Crystal	Case	Functional	Remark	Result
surface reaction CH₃C(CH)CHC(C)CH₂* + O* ⟶ CH₃C(C)CHC(C)CH₂* + OH* on the Ru(101̄5) slab	-	harmonic transition-state theory on rev-vdW-DF2	this method missed its lab check on barriers; a much lower path may exist	log₁₀(k1/s⁻¹), forward step, per site with θ = 1 for each adsorbed reactant, T = 200 °C -5.6; log₁₀(k1/s⁻¹), forward step, per site with θ = 1 for each adsorbed reactant, T = 300 °C -2.3; log₁₀(k1/s⁻¹), forward step, per site with θ = 1 for each adsorbed reactant, T = 400 °C 0.0; base-10 logarithm of the per-site reverse rate constant in s⁻¹ at 300 °C and unit coverages -7.9
the reaction B2* → 2 B* on Mo(321)	-	harmonic transition-state theory on RPBE//rev-vdW-DF2	-	base-10 logarithm of the forward reaction rate constant in s⁻¹ at 200 °C 2.1; base-10 logarithm of the forward reaction rate constant in s⁻¹ at 300 °C 4.0; base-10 logarithm of the forward reaction rate constant in s⁻¹ at 400 °C 5.4; base-10 logarithm of the per-site reverse rate constant in s⁻¹ at 300 °C and unit coverages 5.6
reaction Cu(hfac)(vtms)* + H* → Cu(vtms)* + Hhfac* on Al-terminated θ-CuAl2(001)	Hhfac: hexafluoroacetylacetone (enol), hfac: hexafluoroacetylacetonate, vtms: vinyltrimethylsilane, SiC5H12	harmonic transition-state theory on optB88-vdW//rev-vdW-DF2	the same calculation in rev-vdW-DF2 missed its lab check on barriers; only an estimate, as no saddle converged	log₁₀(k1/s⁻¹), forward step, per site with θ = 1 for each adsorbed reactant, T = 200 °C 3.0; log₁₀(k1/s⁻¹), forward step, per site with θ = 1 for each adsorbed reactant, T = 300 °C 4.8; log₁₀(k1/s⁻¹), forward step, per site with θ = 1 for each adsorbed reactant, T = 400 °C 6.0; base-10 logarithm of the per-site reverse rate constant in s⁻¹ at 300 °C and unit coverages 3.4
*SiHF → *SiF + *H on C54-TiSi₂(111) (Si-terminated)	-	harmonic transition-state theory on optB88-vdW//rev-vdW-DF2	the same calculation in rev-vdW-DF2 missed its lab check on barriers; the surface itself rearranges	base-10 logarithm of the forward reaction rate constant in s⁻¹ at 200 °C 6.1; base-10 logarithm of the forward reaction rate constant in s⁻¹ at 300 °C 7.2; base-10 logarithm of the forward reaction rate constant in s⁻¹ at 400 °C 8.0; base-10 logarithm of the per-site reverse rate constant in s⁻¹ at 300 °C and unit coverages 9.5
Al(N(CH₃)₂)2Cl* → Al(N(CH₃)₂)Cl* + N(CH₃)₂* on the Al/Co-terminated CoAl(110) surface	-	harmonic transition-state theory on rev-vdW-DF2	this method missed its lab check on barriers; the barrier may be far too high, as the path may not begin at the reactant's lowest pose	base-10 logarithm of the forward reaction rate constant in s⁻¹ at 200 °C 6.6; base-10 logarithm of the forward reaction rate constant in s⁻¹ at 300 °C 7.6; base-10 logarithm of the forward reaction rate constant in s⁻¹ at 400 °C 8.3; base-10 logarithm of the per-site reverse rate constant in s⁻¹ at 300 °C and unit coverages 7.0; log₁₀ of the surface reaction probability per collision from the gas phase at 300 °C 0.0
reaction Rh(acac)(cod)* → Rh(acac)* + cod* on Rh(211) precovered with 11.2 H per nm²	1.78 nm² cell, acac: acetylacetonate, cod: 1,5-cyclooctadiene	harmonic transition-state theory on RPBE//rev-vdW-DF2	a lower path may have been missed; only an estimate, as no saddle converged; may be too fast, as any rise to the separated fragments isn't counted; the reactant is unbound in this method, so this means little	base-10 logarithm of the forward reaction rate constant in s⁻¹ at 200 °C 4.6; base-10 logarithm of the forward reaction rate constant in s⁻¹ at 300 °C 6.1; base-10 logarithm of the forward reaction rate constant in s⁻¹ at 400 °C 7.1
the reaction SiCl3CH3* → CH3* + SiCl3* on Ru/Si-terminated CsCl-type RuSi(110)	-	harmonic transition-state theory on RPBE//rev-vdW-DF2	DFT didn't follow the whole path; an earlier saddle may be higher; further bonds break past the saddle; the reactant is unbound in this method, so this means little	base-10 logarithm of the forward reaction rate constant in s⁻¹ at 200 °C -1.7; base-10 logarithm of the forward reaction rate constant in s⁻¹ at 300 °C 0.5; base-10 logarithm of the forward reaction rate constant in s⁻¹ at 400 °C 2.1
surface reaction cyclo[C(O)CCCHCHCHCHCH](a) → CCCHCHCHCHCHCO(a) on the Cu(111) facet	-	harmonic transition-state theory on RPBE//rev-vdW-DF2	a lower path, on which other bonds change too, may exist	base-10 logarithm of the forward reaction rate constant in s⁻¹ at 200 °C -5.0; base-10 logarithm of the forward reaction rate constant in s⁻¹ at 300 °C -1.8; base-10 logarithm of the forward reaction rate constant in s⁻¹ at 400 °C 0.4; log10 kr (s⁻¹) for the reverse reaction at 300 °C 2.1
dissociation step CHCHCHCC(a) → CHCHCH(a) + C2(a) on the Si-terminated CoSi₂(111) slab with extra Si preadsorbed at an areal density of 16.1 nm⁻²	A = 1.12 nm²	harmonic transition-state theory on rev-vdW-DF2	this method missed its lab check on clean surfaces' barriers; the surface itself rearranges	base-10 logarithm of the forward reaction rate constant in s⁻¹ at 200 °C -3.1; base-10 logarithm of the forward reaction rate constant in s⁻¹ at 300 °C -0.2; base-10 logarithm of the forward reaction rate constant in s⁻¹ at 400 °C 1.8
reaction acac* → CH3C(O)CHC(CH2)O* + H* on Si-terminated IrSi(011) (axes b < a < c)	acac: acetylacetonate	harmonic transition-state theory on r2SCAN+rVV10//rev-vdW-DF2	the same calculation in rev-vdW-DF2 missed its lab check on barriers	base-10 logarithm of the forward reaction rate constant in s⁻¹ at 200 °C 9.7; base-10 logarithm of the forward reaction rate constant in s⁻¹ at 300 °C 10.5; base-10 logarithm of the forward reaction rate constant in s⁻¹ at 400 °C 11.0; base-10 logarithm of the per-site reverse rate constant in s⁻¹ at 300 °C and unit coverages 5.1
CNH(a) → NH(a) + C(a), NiAl(110), Al/Ni termination	-	harmonic transition-state theory on rev-vdW-DF2	this method missed its lab check on barriers	base-10 logarithm of the forward reaction rate constant in s⁻¹ at 200 °C 2.5; base-10 logarithm of the forward reaction rate constant in s⁻¹ at 300 °C 4.3; base-10 logarithm of the forward reaction rate constant in s⁻¹ at 400 °C 5.6; base-10 logarithm of the per-site reverse rate constant in s⁻¹ at 300 °C and unit coverages 1.4
TiBr₄* + AlH₂* ⟶ AlH₂Br* + TiBr₃* step at the Al-terminated γ-TiAl (110) slab	-	harmonic transition-state theory on optB88-vdW//rev-vdW-DF2	the same calculation in rev-vdW-DF2 missed its lab check on barriers	log₁₀(k1/s⁻¹), forward step, per site with θ = 1 for each adsorbed reactant, T = 200 °C 9.7; log₁₀(k1/s⁻¹), forward step, per site with θ = 1 for each adsorbed reactant, T = 300 °C 10.2; log₁₀(k1/s⁻¹), forward step, per site with θ = 1 for each adsorbed reactant, T = 400 °C 10.6
reaction Ta(N(CH3)2)3(NH2)* → Ta(N(CH3)2)2(NH2)* + N(CH3)2* on N-terminated ε-TaN(10-11)	-	harmonic transition-state theory on rev-vdW-DF2	this method missed its lab check on barriers	base-10 logarithm of the forward reaction rate constant in s⁻¹ at 200 °C 8.1; base-10 logarithm of the forward reaction rate constant in s⁻¹ at 300 °C 9.2; base-10 logarithm of the forward reaction rate constant in s⁻¹ at 400 °C 9.9; base-10 logarithm of the per-site reverse rate constant in s⁻¹ at 300 °C and unit coverages 1.7
reaction Al(hfac)* → Al* + hfac* on Ir(111)	hfac: hexafluoroacetylacetonate	harmonic transition-state theory on rev-vdW-DF2	this method missed its lab check on barriers	base-10 logarithm of the forward reaction rate constant in s⁻¹ at 200 °C -3.4; base-10 logarithm of the forward reaction rate constant in s⁻¹ at 300 °C -0.6; base-10 logarithm of the forward reaction rate constant in s⁻¹ at 400 °C 1.4; base-10 logarithm of the per-site reverse rate constant in s⁻¹ at 300 °C and unit coverages 10.7
MoF₆* + SiCl₃* → MoF₅* + SiCl₃F* step on the (112) surface of tetragonal MoSi₂ with Si termination	-	harmonic transition-state theory on r2SCAN+rVV10//rev-vdW-DF2	the same calculation in rev-vdW-DF2 missed its lab check on barriers; the path may rise further; only an estimate, as no saddle converged; further bonds break past the saddle	log₁₀(k1/s⁻¹), forward step, per site with θ = 1 for each adsorbed reactant, T = 200 °C 5.3; log₁₀(k1/s⁻¹), forward step, per site with θ = 1 for each adsorbed reactant, T = 300 °C 6.3; log₁₀(k1/s⁻¹), forward step, per site with θ = 1 for each adsorbed reactant, T = 400 °C 7.0; base-10 logarithm of the per-site reverse rate constant in s⁻¹ at 300 °C and unit coverages 5.8
NH₂NH(a) → NHNH(a) + H(a) on TiN(100)-N/Ti	-	harmonic transition-state theory on RPBE//rev-vdW-DF2	-	base-10 logarithm of the forward reaction rate constant in s⁻¹ at 200 °C 1.5; base-10 logarithm of the forward reaction rate constant in s⁻¹ at 300 °C 3.4; base-10 logarithm of the forward reaction rate constant in s⁻¹ at 400 °C 4.7; base-10 logarithm of the per-site reverse rate constant in s⁻¹ at 300 °C and unit coverages 6.7
the reaction Al(CH3CH(CH2)CH3)(acac)* → Al(acac)* + CH3CH(CH2)CH3* on Al/Rh-terminated RhAl(110)	acac: acetylacetonate	harmonic transition-state theory on RPBE//rev-vdW-DF2	-	base-10 logarithm of the forward reaction rate constant in s⁻¹ at 200 °C 12.3; base-10 logarithm of the forward reaction rate constant in s⁻¹ at 300 °C 12.7; base-10 logarithm of the forward reaction rate constant in s⁻¹ at 400 °C 13.1; base-10 logarithm of the per-site reverse rate constant in s⁻¹ at 300 °C and unit coverages 4.7
the reaction PH2* → PH* + H* on Co/Si-terminated CoSi(100)	-	harmonic transition-state theory on rev-vdW-DF2	this method missed its lab check on barriers	base-10 logarithm of the forward reaction rate constant in s⁻¹ at 200 °C 10.6; base-10 logarithm of the forward reaction rate constant in s⁻¹ at 300 °C 11.1; base-10 logarithm of the forward reaction rate constant in s⁻¹ at 400 °C 11.4; base-10 logarithm of the per-site reverse rate constant in s⁻¹ at 300 °C and unit coverages 9.2
surface step SiI* + H* → HI* + Si* over Ni/Si-terminated NiSi(111)	-	harmonic transition-state theory on rev-vdW-DF2	this method missed its lab check on barriers	log₁₀(k1/s⁻¹), forward step, per site with θ = 1 for each adsorbed reactant, T = 200 °C -3.5; log₁₀(k1/s⁻¹), forward step, per site with θ = 1 for each adsorbed reactant, T = 300 °C -0.6; log₁₀(k1/s⁻¹), forward step, per site with θ = 1 for each adsorbed reactant, T = 400 °C 1.4; base-10 logarithm of the per-site reverse rate constant in s⁻¹ at 300 °C and unit coverages 11.5